DFT results

Within BEEF-vdW, Au substituting for Cd (next to 3 O) in Cd3O2S in Cc (1 in 18) is found to have a net spin magnetisation per cell of 1 μ_B and a maximum site-projected spin moment of 0.295 μ_B.

A palladium dopant on a nickel site in spinel Ni2GeO4 (1/8 substitution) was studied in PBEsol+U (remark: doubtful: the moment doesn't fit the electron count, so bands are partly filled on this k-mesh), where its net spin magnetisation per cell equals 12.11 μ_B and its maximum site-projected spin moment equals 1.738 μ_B.

Within rVV10, a hafnium dopant on a tellurium site (6-fold site) in Te4O9 in No. 148 (1/16 substitution) is found to have a net spin magnetisation per cell of 2 μ_B and a maximum site-projected spin moment of 0.129 μ_B.

A neutral Na-on-La antisite in NaSr2LaS4 in P2/m (32-atom cell) was studied in N12 (remark: doubtful: the moment doesn't fit the electron count, so bands are partly filled on this k-mesh), where its net spin magnetisation per cell equals 1.448 μ_B and its maximum site-projected spin moment equals 0.170 μ_B.

Within PBEsol, a germanium dopant on a phosphorus site in SrTiP2O8 in No. 15 (1/8 substitution) is found to have a net spin magnetisation per cell of 1 μ_B and a maximum site-projected spin moment of 0.321 μ_B.

A tin dopant on a sulfur site in SO3 in No. 14 (1/8 substitution) was studied in PBEsol+SOC, where its net spin magnetisation per cell equals 2 μ_B, its maximum site-projected spin moment equals 0.727 μ_B and its largest magnitude of the atomic orbital moment μ_L equals 0.015 μ_B.

Within BEEF-vdW, a neutral Sc-on-Ir antisite in B2 ScIr in Pm-3m (32-atom cell) (remark: doubtful) is found to have a net spin magnetisation per cell of 0.388 μ_B and a maximum site-projected spin moment of 0.112 μ_B.

An indium dopant on a tin site (next to 3 Br and 3 I) in Sn3Br2I4 in No. 164 (1/12 substitution) was studied in TM (remark: doubtful: the moment doesn't fit the electron count, so bands are partly filled on this k-mesh), where its net spin magnetisation per cell equals 0.777 μ_B and its maximum site-projected spin moment equals 0.259 μ_B.

Within r2SCAN, a selenium dopant on a fluorine site (next to 1 Hf and 1 Li) in Li2CaHfF8 (lithium calcium hafnium fluoride) in No. 82 (1/32 substitution) is found to have a net spin magnetisation per cell of 1 μ_B and a maximum site-projected spin moment of 0.539 μ_B.

Within PBEsol, a neutral vacant barium site (next to 3 Ge and 1 Si) in Ba4SiGe in No. 166 (24-atom simulation cell) (remark: doubtful: the moment doesn't fit the electron count, so bands are partly filled on this k-mesh) is found to have a net spin magnetisation per cell of 0.654 μ_B and a maximum site-projected spin moment of 0.065 μ_B.

Within mBJ, a neutral vacant cesium site in Cs2PtH4 (cesium platinum hydride) in No. 136 (28-atom simulation cell) is found to have a net spin magnetisation per cell of 1 μ_B and a maximum site-projected spin moment of 0.215 μ_B.

Within rMS-RPBEl, a neutral carbon antisite on the gold site in KAuC2 (potassium gold carbide) in No. 123 (32-atom simulation cell) is found to have a net spin magnetisation per cell of 1 μ_B and a maximum site-projected spin moment of 0.251 μ_B.